{"compound": "monocation [Ru(NH3)(OH)(H2O)4]⁺ in water solution", "system": "octahedral, S = 0", "method": "B3LYP-D4/C-PCM with 12 explicit outer waters", "mean length of the Ru–ammine bonds [Å]": 2.104, "average Ru–OH bond length [Å]": 2.127, "mean Ru–O(water) bond distance [Å]": 2.181, "number of hydrogen bonds donated to outer-sphere water molecules": 9, "number of hydrogen bonds accepted from outer-sphere water molecules": 5}
{"compound": "reaction Ru(CH2CHCH2)(CH2CHCH)(cod)* → Ru(CH2CHCH2)(cod)* + CH2CHCH* on Ru(0001)", "system": "cod: 1,5-cyclooctadiene", "method": "RPBE//rev-vdW-DF2", "remark": "this method puts whole depositions too far uphill", "reaction energy at infinite separation of the adsorbed species [eV]": -0.31}